First-principles data

Crystal, Case, Functional, Remark, Result
clean α-Al2O3(0001) slab, "surface O atom (bonded to 3 Al, and to Hf of the adsorbate; level with the adsorbate-free surface's top heavy atom; one of 3 alike) beside intact adsorbed HfI4, at a coverage of 0.73/nm²", r²SCAN ΔSCF on r²SCAN+rVV10 geometries, "its lab check passed, but had no case like this; at best metastable, as a reacted form is lower", "EB(O 1s) (adsorbate-free surface E_vac = 0, calibrated to one experimental line) 536.34 eV; binding energy offset of the oxygen 1s photoemission peak from the substrate's own peak 1.00 eV; ΔBE_initial(O 1s) vs. substrate peak 1.34 eV; final-state contribution to the O 1s core-level shift relative to the substrate peak -0.34 eV"
"non-crystalline In-Ga-Zn oxide with In, Ga and Zn in a 2:1:3 molar ratio", -, hybrid DFT (HSE06), a learned potential made the glass; not checked against measurements, mean m*e (electron effective mass) 0.243 m_e
the reaction SiH* → H* + Si* on Cu(111), -, harmonic transition-state theory on rev-vdW-DF2, this method missed its lab check on barriers, "log10 of the forward rate coefficient in s⁻¹ at 200 °C 8.9; log10 of the forward rate coefficient in s⁻¹ at 300 °C 9.7; log10 of the forward rate coefficient in s⁻¹ at 400 °C 10.2; 300 °C reverse rate constant per site at unit coverages, log10(k/s⁻¹) 11.4"
gas-phase reaction RuO2 → RuO + O, -, CCSD(T)//PBE0-D3(BJ), not checked against measurements; spin-orbit coupling is treated only roughly; a large T1 diagnostic, bond dissociation enthalpy (BDE) at 298 K 532.2 kJ/mol
cyclo[CH(SiI)CHCHCHCH] adsorbed on Ni/Si-terminated NiSi(111), -, rev-vdW-DF2, this method missed its lab check, "E_f (vs. HI(g), SiH4(g), CH4(g), H2(g)) 3.13 eV"
"amorphous multicomponent oxide with In, Ga and Zn cations in a mole ratio of 1:3:2", "O atom (neighbours Ga at 1.92 Å (which has 3 O), Ga at 1.99 Å (4 O), Zn at 2.09 Å (5 O), In at 2.29 Å (5 O); 2.83 Å from the defect) at an O vacancy holding one H (charge 0; as H on metal; the missing O was bonded to 2 Ga and 1 Zn; nearest metals Ga at 1.7 Å, Zn at 1.9 Å, Ga at 1.9 Å, Ga at 2.9 Å and Zn at 3.5 Å)", LAK on r²SCAN geometries, a learned potential made the glass; this form is never the stable one in HSE06, s-like net spin within the atom's PAW radius 0.004 electrons; atomic p spin population (PAW sphere) 0.034 electrons
amorphous InGaZnO4 of low density (4.75 g/cm³), "24 Zn atoms, defect-free, quenched sample 6", DFT (r2SCAN), such values missed their lab check; a learned potential made the glass, mean absolute ⁶⁷Zn quadrupolar coupling constant C_Q over all sites 27.6 MHz; average absolute ⁶⁷Zn NQCC (C_Q) across the 4 sites bonded to 3 O atoms 49.4 MHz; average absolute ⁶⁷Zn NQCC (C_Q) across the 18 sites bonded to 4 O atoms 23.6 MHz
gas-phase ion-pair formation e⁻ + ReO2(OMe) → ReO2⁻ + OCH3⁺ (rearranged) + e⁻, -, B2GP-PLYP-D3(BJ)//ωB97X-D3(BJ), not checked against measurements, "Eth (thermochemical, 0 K) 9.78 eV"